An ordered alloy with Te on 1 of 8 N sites in AlN in P6₃mc (wurtzite structure, neutral Al8N7Te cell of symmetry P3m1, in tension along [0001], other stresses relaxed) was studied in DFT-r2SCAN, where its length of the most stretched Al–N bond at 0% tensile strain equals 1.993 Å, its length of the most stretched Al–N bond at 1% tensile strain equals 2.012 Å, its length of the most stretched Al–N bond at 2.5% tensile strain equals 2.043 Å, its length of the most stretched Al–N bond at 5% tensile strain equals 2.118 Å, its length of the most stretched Al–N bond at 6.2% tensile strain equals 2.174 Å and its length of the most stretched Al–N bond at 7.5% tensile strain equals 2.232 Å.